## non-crystalline In–Ga–Zn oxide with [In]:[Ga]:[Zn] = 4:1:1, O atom (bonded to 4 In at 2.09 to 2.15 Å), quenched structure 7, no defects
LAK on r²SCAN geometries results
remark: such values missed their lab check; a learned potential made the glass
quadrupole coupling C_Q of ¹⁷O: 1.54 MHz